Relaxed structures from a DFT study of Ga on As's site at the As core of the perfect 60° dislocation in GaAs (F-43m)

They can include metastable forms and reference structures, such as a clean host or a free molecule. Learned potentials proposed many of the starting structures, and made any amorphous part.

The defect in the dipole's cell (As287Ga289, charge +1, net moment 1 μB), relaxed in r2SCAN:
576
Lattice="18.9511 -19.7375 -0.8986 22.6495 19.7375 0.508 0 0 16.0337" pbc="T T T"
As 24.828 -0.432 -0.215
As 23.02 -3.706 0.021
Ga 18.357 -2.879 0.002
Ga 25.326 -2.868 0.025
Ga 23.184 -6.169 0.148
As 16.121 -3.757 0.082
As 20.641 -16.858 0.208
Ga 23.016 -16.02 0.205
As 23.186 -13.554 0.238
As 25.605 -10.269 0.239
Ga 20.93 -9.451 0.223
As 20.878 -6.99 0.164
As 27.959 -6.919 0.216
Ga 16.286 -6.203 0.215
As 30.338 -3.435 0.196
Ga 11.217 -0.898 0.185
Ga 16.126 -16.044 0.265
As 16.28 -13.591 0.32
Ga 25.547 -12.758 0.26
Ga 18.581 -12.743 0.263
As 18.627 -10.286 0.263
Ga 27.952 -9.437 0.283
As 14.052 -7.131 0.332
Ga 30.301 -5.991 0.281
Ga 14.092 -9.543 0.355
Ga 11.74 -3.333 0.351
As 11.79 -10.298 0.502
Ga 32.877 -2.739 0.498
Ga 9.479 -6.381 0.618
As 7.162 -7.052 0.715
As 9.454 -3.979 0.737
As 40.422 -0.438 0.663
As 33.503 -0.318 0.739
Ga 35.913 0.444 0.693
Ga 5.127 -2.857 0.848
As 36.462 2.866 0.835
As 5.599 -0.427 1.05
Ga 1.19 0.444 1.047
Ga 32.14 3.966 1.007
Ga 34.446 7.034 0.955
Ga 7.967 0.341 1.057
As 29.904 3.109 1.145
As 32.132 6.354 1.057
As 8.784 2.728 1.152
Ga 27.565 7.074 1.24
Ga 29.818 10.274 1.157
Ga 11.33 3.453 1.306
As 11.308 6 1.278
Ga 13.651 6.92 1.345
As 13.656 9.442 1.289
As 27.524 9.496 1.254
Ga 25.321 13.585 1.333
Ga 25.45 3.744 1.418
As 18.409 6.154 1.422
As 25.317 6.189 1.357
Ga 20.716 6.984 1.412
As 20.669 9.443 1.382
Ga 16.002 10.27 1.359
Ga 22.973 10.279 1.352
As 23.02 12.735 1.378
As 16.062 12.758 1.361
Ga 18.423 13.555 1.4
As 25.472 16.039 1.408
As 16.265 2.831 1.497
As 23.215 2.862 1.515
Ga 18.567 3.692 1.512
As 18.618 16.02 1.459
Ga 20.991 16.862 1.464
As 14.513 -0.519 1.697
Ga 16.742 0.39 1.717
Ga 23.628 0.424 1.747
As 21.373 -0.438 1.773
As 28.276 -0.358 1.783
As 19.529 -3.715 2.032
Ga 21.805 -2.879 1.998
As 26.607 -3.655 2.073
Ga 14.984 -2.931 2.076
Ga 28.952 -2.77 2.13
Ga 30.271 0.904 2.071
Ga 19.535 -16.022 2.222
Ga 22.038 -12.73 2.243
As 22.094 -10.265 2.231
Ga 24.423 -9.449 2.232
As 17.429 -7.015 2.225
As 24.391 -6.974 2.169
Ga 19.707 -6.171 2.162
Ga 26.718 -6.135 2.196
As 17.202 -16.888 2.257
As 19.71 -13.563 2.261
Ga 15.188 -12.745 2.341
As 29.118 -10.314 2.308
Ga 17.489 -9.464 2.273
As 31.477 -6.886 2.317
As 12.878 -4.054 2.319
As 15.21 -10.312 2.367
Ga 12.937 -6.439 2.377
Ga 10.637 -9.538 2.531
Ga 33.854 -6.122 2.46
As 34.014 -3.637 2.509
As 10.628 -7.137 2.586
Ga 36.45 -2.863 2.57
Ga 6.057 -6.226 2.74
As 36.968 -0.433 2.687
Ga 39.35 0.418 2.677
As 6.094 -3.795 2.829
Ga 8.372 -3.103 2.769
As 11.206 -0.964 2.842
Ga 32.573 0.73 2.787
Ga 35.465 3.786 2.86
As 35.543 6.209 2.94
As 33.174 3.085 2.981
As 8.833 -0.698 3.08
As 2.256 -0.412 3.053
Ga 4.624 0.453 3.088
As 5.193 2.875 3.111
Ga 7.635 3.636 3.141
Ga 30.997 7.108 3.085
As 30.964 9.51 3.14
Ga 28.763 3.903 3.167
As 7.753 6.123 3.174
As 28.718 6.31 3.227
Ga 10.131 6.899 3.254
As 24.111 9.454 3.348
Ga 12.488 10.321 3.271
Ga 26.391 10.299 3.275
As 26.412 12.734 3.32
As 12.66 2.759 3.385
As 26.6 2.914 3.429
As 14.882 6.13 3.375
As 21.886 6.162 3.421
Ga 17.214 6.971 3.413
Ga 24.165 7.006 3.365
As 17.181 9.446 3.372
Ga 19.511 10.265 3.386
As 19.571 12.73 3.401
Ga 21.899 13.563 3.394
Ga 24.422 16.891 3.438
As 19.776 2.861 3.541
Ga 15.015 3.65 3.461
Ga 22.049 3.708 3.505
As 22.091 16.022 3.46
Ga 13.173 0.344 3.569
Ga 20.186 0.418 3.746
Ga 27.048 0.499 3.735
As 17.93 -0.442 3.763
As 24.828 -0.432 3.795
As 23.021 -3.706 4.032
Ga 18.359 -2.878 4.02
Ga 25.327 -2.868 4.035
As 16.12 -3.751 4.104
As 20.642 -16.858 4.219
Ga 23.018 -16.017 4.221
As 23.187 -13.552 4.249
As 25.607 -10.269 4.249
Ga 20.931 -9.451 4.233
As 20.879 -6.99 4.175
As 27.96 -6.918 4.225
Ga 16.281 -6.198 4.23
Ga 23.185 -6.17 4.158
As 30.339 -3.434 4.205
Ga 11.613 -3.09 4.152
Ga 16.125 -16.043 4.275
As 16.281 -13.59 4.332
Ga 25.549 -12.757 4.273
Ga 18.581 -12.741 4.273
As 18.628 -10.285 4.273
Ga 27.953 -9.435 4.293
Ga 30.302 -5.99 4.29
Ga 14.086 -9.519 4.398
As 14.042 -7.103 4.407
As 11.79 -10.292 4.513
Ga 32.877 -2.738 4.507
Ga 9.482 -6.353 4.608
As 7.169 -7.039 4.717
As 9.447 -3.951 4.713
As 40.422 -0.438 4.674
As 33.502 -0.318 4.748
Ga 35.912 0.444 4.702
As 36.462 2.867 4.845
Ga 5.17 -2.848 4.879
Ga 32.14 3.968 5.017
Ga 34.446 7.039 4.965
As 5.747 -0.426 5.069
Ga 1.188 0.445 5.062
Ga 8.176 0.406 5.139
As 32.133 6.357 5.067
As 8.829 2.797 5.164
As 29.904 3.112 5.154
Ga 27.567 7.079 5.249
Ga 29.819 10.286 5.165
Ga 11.364 3.508 5.348
As 11.315 6.035 5.291
As 13.66 9.452 5.298
As 27.527 9.501 5.263
Ga 25.333 13.592 5.345
Ga 25.452 3.747 5.428
As 18.411 6.158 5.431
As 25.319 6.192 5.366
Ga 13.662 6.936 5.358
Ga 20.718 6.987 5.421
As 20.673 9.447 5.391
Ga 16.006 10.276 5.368
Ga 22.977 10.283 5.361
As 23.03 12.74 5.388
As 16.065 12.763 5.369
Ga 18.425 13.558 5.409
As 25.503 16.047 5.424
As 16.264 2.851 5.505
As 23.217 2.864 5.525
Ga 18.572 3.696 5.52
As 18.619 16.021 5.468
Ga 20.992 16.863 5.475
As 14.412 -0.514 5.618
Ga 16.666 0.405 5.688
As 21.378 -0.437 5.785
As 28.276 -0.357 5.792
Ga 23.633 0.426 5.76
As 19.529 -3.715 6.045
Ga 21.805 -2.878 6.008
As 26.608 -3.655 6.083
Ga 14.919 -2.925 6.063
Ga 28.953 -2.769 6.139
Ga 30.27 0.906 6.079
Ga 19.535 -16.02 6.231
As 22.096 -10.265 6.24
Ga 24.425 -9.449 6.243
As 17.429 -7.011 6.236
As 24.392 -6.974 6.178
Ga 19.708 -6.17 6.172
Ga 26.719 -6.135 6.206
As 17.202 -16.888 6.265
As 19.711 -13.562 6.27
Ga 22.039 -12.729 6.254
As 29.119 -10.308 6.32
Ga 17.49 -9.46 6.282
As 31.478 -6.884 6.326
As 12.697 -3.777 6.265
Ga 15.188 -12.746 6.353
As 15.213 -10.315 6.384
Ga 12.851 -6.216 6.364
Ga 10.641 -9.511 6.534
Ga 33.855 -6.12 6.469
As 34.014 -3.636 6.518
As 10.611 -7.105 6.589
Ga 36.45 -2.863 6.579
As 36.967 -0.432 6.695
Ga 39.348 0.418 6.685
Ga 6.08 -6.204 6.751
As 6.169 -3.769 6.85
Ga 8.469 -3.079 6.795
Ga 32.572 0.731 6.796
Ga 35.464 3.788 6.869
As 35.542 6.211 6.949
As 2.285 -0.412 7.047
As 33.174 3.086 6.989
As 9.09 -0.721 7.102
Ga 4.67 0.441 7.078
As 5.206 2.872 7.118
Ga 31 7.12 7.093
As 30.969 9.524 7.147
Ga 7.646 3.641 7.172
Ga 28.765 3.908 7.176
As 7.758 6.127 7.186
As 28.722 6.316 7.236
Ga 10.135 6.907 7.275
Ga 12.49 10.324 7.282
Ga 26.398 10.309 7.284
As 26.431 12.746 7.33
As 12.681 2.731 7.374
As 26.602 2.917 7.438
As 14.886 6.136 7.386
As 21.887 6.163 7.43
Ga 17.216 6.975 7.422
Ga 24.166 7.01 7.374
As 17.184 9.45 7.381
As 24.117 9.459 7.357
Ga 19.514 10.268 7.395
As 19.574 12.732 7.41
Ga 21.903 13.565 7.402
Ga 24.432 16.893 7.445
Ga 13.178 0.273 7.538
As 19.771 2.863 7.55
Ga 15.004 3.656 7.469
Ga 22.047 3.707 7.514
As 22.099 16.023 7.466
As 17.886 -0.437 7.742
Ga 20.154 0.415 7.737
Ga 27.05 0.502 7.745
As 24.831 -0.43 7.805
As 23.022 -3.705 8.04
Ga 18.327 -2.873 8.012
Ga 25.328 -2.867 8.043
As 16.083 -3.743 8.091
As 20.646 -16.859 8.224
Ga 23.023 -16.021 8.226
Ga 20.932 -9.45 8.241
As 20.881 -6.99 8.183
As 27.96 -6.918 8.236
Ga 16.263 -6.187 8.229
Ga 23.187 -6.169 8.166
As 30.338 -3.434 8.214
Ga 16.125 -16.046 8.282
As 16.283 -13.594 8.339
As 23.19 -13.555 8.256
Ga 25.551 -12.759 8.285
Ga 18.582 -12.74 8.28
As 18.629 -10.284 8.28
As 25.609 -10.27 8.259
Ga 27.954 -9.435 8.306
Ga 30.302 -5.99 8.3
Ga 14.064 -9.466 8.375
As 13.999 -7.033 8.355
Ga 11.653 -3.021 8.368
As 11.162 -0.647 8.429
As 11.784 -10.279 8.517
Ga 32.876 -2.738 8.515
Ga 9.472 -6.36 8.628
As 7.163 -7.045 8.734
As 40.43 -0.44 8.674
Ga 35.909 0.444 8.709
As 9.478 -3.975 8.753
As 33.5 -0.318 8.756
Ga 5.176 -2.854 8.885
As 36.461 2.867 8.853
Ga 32.141 3.973 9.024
Ga 34.446 7.049 8.971
As 5.731 -0.439 9.083
Ga 8.162 0.343 9.099
Ga 1.202 0.443 9.055
As 32.134 6.362 9.074
As 8.83 2.756 9.172
As 29.906 3.113 9.162
Ga 29.817 10.283 9.175
Ga 11.361 3.469 9.331
As 11.318 6.013 9.296
Ga 27.565 7.078 9.258
As 13.66 9.45 9.307
As 27.525 9.499 9.272
Ga 25.449 3.745 9.436
As 18.411 6.158 9.44
As 25.317 6.19 9.374
Ga 13.656 6.932 9.366
Ga 20.717 6.987 9.43
As 20.673 9.447 9.399
Ga 16.005 10.275 9.376
Ga 22.978 10.283 9.37
As 23.032 12.739 9.396
As 16.065 12.762 9.378
Ga 18.425 13.558 9.417
Ga 25.335 13.591 9.352
As 25.509 16.043 9.429
As 16.26 2.844 9.512
As 23.214 2.863 9.533
Ga 18.564 3.695 9.53
As 18.621 16.021 9.475
Ga 20.995 16.862 9.479
As 14.456 -0.524 9.639
Ga 16.691 0.398 9.716
As 21.362 -0.437 9.781
As 28.278 -0.355 9.8
Ga 23.621 0.424 9.761
As 19.517 -3.713 10.036
Ga 21.795 -2.877 10.008
As 26.609 -3.654 10.091
Ga 14.937 -2.925 10.091
Ga 28.953 -2.768 10.148
Ga 30.272 0.909 10.09
Ga 19.536 -16.021 10.234
As 22.096 -10.265 10.247
As 17.42 -7.008 10.232
As 24.393 -6.973 10.186
Ga 19.7 -6.168 10.172
Ga 26.719 -6.134 10.215
As 17.204 -16.892 10.27
As 19.712 -13.563 10.276
Ga 15.183 -12.734 10.346
Ga 22.039 -12.73 10.259
As 29.119 -10.319 10.329
Ga 17.485 -9.457 10.284
Ga 24.425 -9.448 10.251
As 31.477 -6.887 10.335
As 15.202 -10.297 10.359
Ga 12.872 -6.275 10.394
As 12.755 -3.862 10.356
Ga 10.639 -9.517 10.548
Ga 33.854 -6.122 10.477
As 34.013 -3.638 10.525
As 10.612 -7.116 10.605
Ga 36.448 -2.864 10.584
As 36.968 -0.434 10.699
Ga 39.349 0.415 10.684
Ga 6.074 -6.204 10.764
Ga 8.465 -3.081 10.809
Ga 32.574 0.733 10.804
As 6.164 -3.772 10.864
Ga 35.465 3.791 10.875
As 33.174 3.088 10.996
As 35.541 6.215 10.953
As 2.269 -0.414 11.053
Ga 4.644 0.439 11.076
As 5.202 2.865 11.124
Ga 30.998 7.116 11.102
As 9.059 -0.717 11.154
Ga 7.649 3.619 11.172
Ga 28.763 3.906 11.184
As 7.759 6.111 11.193
As 28.72 6.313 11.244
As 30.966 9.518 11.157
Ga 10.138 6.89 11.28
Ga 12.488 10.32 11.291
Ga 26.396 10.307 11.293
As 26.427 12.744 11.34
As 12.671 2.709 11.375
As 26.601 2.915 11.445
As 14.881 6.125 11.393
As 21.886 6.162 11.438
Ga 17.21 6.969 11.43
Ga 24.165 7.009 11.382
As 17.181 9.445 11.389
As 24.115 9.458 11.366
Ga 19.511 10.265 11.403
As 19.572 12.729 11.417
Ga 21.902 13.564 11.409
Ga 24.431 16.89 11.448
Ga 13.159 0.248 11.535
Ga 14.993 3.642 11.474
Ga 22.044 3.707 11.523
As 22.097 16.021 11.472
As 19.77 2.861 11.558
Ga 27.045 0.5 11.75
As 17.909 -0.443 11.761
As 24.825 -0.431 11.808
Ga 20.169 0.416 11.751
As 23.017 -3.705 12.042
Ga 18.348 -2.878 12.024
Ga 25.323 -2.867 12.048
As 16.11 -3.751 12.106
As 20.641 -16.859 12.23
Ga 23.018 -16.018 12.228
Ga 20.929 -9.45 12.246
As 20.876 -6.989 12.185
As 27.96 -6.92 12.243
Ga 16.277 -6.195 12.24
Ga 23.183 -6.168 12.171
As 30.339 -3.435 12.223
Ga 16.126 -16.044 12.284
As 16.281 -13.591 12.334
As 23.187 -13.553 12.262
Ga 25.55 -12.761 12.286
Ga 18.581 -12.741 12.285
As 18.626 -10.284 12.283
As 25.608 -10.272 12.265
Ga 27.953 -9.438 12.311
Ga 30.301 -5.991 12.308
Ga 14.08 -9.512 12.384
As 14.032 -7.092 12.362
Ga 11.641 -3.042 12.382
As 11.787 -10.289 12.526
Ga 32.877 -2.738 12.523
As 11.154 -0.671 12.462
Ga 9.47 -6.365 12.639
As 7.161 -7.052 12.743
As 40.416 -0.44 12.68
Ga 35.915 0.444 12.716
As 9.464 -3.982 12.774
As 33.504 -0.318 12.763
Ga 5.16 -2.857 12.892
As 36.462 2.867 12.858
Ga 32.14 3.969 13.033
Ga 34.445 7.041 12.98
As 5.682 -0.438 13.086
Ga 8.098 0.321 13.141
Ga 1.179 0.445 13.056
As 32.133 6.358 13.082
As 8.81 2.733 13.185
As 29.905 3.11 13.17
Ga 29.814 10.278 13.183
Ga 11.344 3.432 13.335
As 11.315 5.99 13.306
Ga 27.564 7.075 13.265
As 13.657 9.441 13.315
As 27.523 9.495 13.28
Ga 25.449 3.744 13.444
As 18.406 6.152 13.448
As 25.316 6.189 13.382
Ga 13.65 6.92 13.373
Ga 20.714 6.982 13.438
As 20.669 9.443 13.407
Ga 16.002 10.27 13.384
Ga 22.974 10.28 13.378
As 23.025 12.736 13.404
As 16.062 12.758 13.386
Ga 18.422 13.555 13.424
Ga 25.328 13.587 13.36
As 25.496 16.039 13.437
As 16.254 2.83 13.519
As 23.215 2.862 13.541
Ga 18.559 3.687 13.538
As 18.616 16.019 13.481
Ga 20.988 16.86 13.483
As 14.453 -0.529 13.672
Ga 16.693 0.384 13.723
As 21.373 -0.438 13.793
As 28.275 -0.357 13.807
Ga 23.628 0.424 13.771
Ga 21.804 -2.879 14.019
As 19.529 -3.716 14.05
As 26.606 -3.655 14.097
Ga 14.964 -2.925 14.1
Ga 30.271 0.904 14.094
Ga 19.534 -16.022 14.243
As 17.43 -7.015 14.243
As 24.389 -6.974 14.192
Ga 19.708 -6.171 14.183
Ga 26.717 -6.135 14.221
Ga 28.951 -2.77 14.154
As 17.201 -16.886 14.279
As 19.709 -13.563 14.284
Ga 22.037 -12.73 14.267
As 22.093 -10.265 14.255
As 29.118 -10.32 14.335
Ga 17.491 -9.465 14.293
Ga 24.422 -9.449 14.256
As 31.476 -6.888 14.343
As 12.804 -3.939 14.307
Ga 15.191 -12.756 14.355
As 15.217 -10.327 14.368
Ga 12.892 -6.354 14.387
Ga 33.854 -6.123 14.485
As 34.014 -3.638 14.534
Ga 10.64 -9.532 14.557
As 10.612 -7.129 14.612
Ga 36.45 -2.863 14.594
As 36.97 -0.433 14.71
Ga 39.351 0.418 14.698
Ga 6.065 -6.216 14.768
Ga 8.43 -3.068 14.811
Ga 32.573 0.729 14.811
As 6.143 -3.787 14.871
Ga 35.465 3.785 14.884
As 33.174 3.084 15.005
As 35.543 6.207 14.962
As 2.234 -0.414 15.057
Ga 4.591 0.452 15.064
As 5.191 2.869 15.129
Ga 30.998 7.11 15.11
As 8.981 -0.72 15.181
Ga 7.639 3.628 15.171
Ga 28.763 3.903 15.192
As 7.753 6.117 15.199
As 30.965 9.512 15.164
As 28.719 6.31 15.252
Ga 10.133 6.889 15.278
Ga 12.487 10.318 15.297
Ga 26.392 10.302 15.3
As 26.419 12.737 15.349
As 12.662 2.682 15.402
As 14.876 6.114 15.401
As 21.885 6.16 15.446
Ga 17.207 6.963 15.438
Ga 24.163 7.006 15.39
As 17.177 9.44 15.397
As 24.112 9.454 15.374
Ga 19.507 10.261 15.411
As 19.567 12.726 15.425
Ga 21.895 13.56 15.417
Ga 24.41 16.888 15.45
As 26.6 2.914 15.454
Ga 14.995 3.626 15.487
Ga 22.045 3.705 15.53
As 22.082 16.018 15.479
Ga 13.261 0.231 15.644
As 19.771 2.858 15.565
As 17.918 -0.446 15.77
Ga 20.176 0.413 15.759
Ga 27.047 0.499 15.76
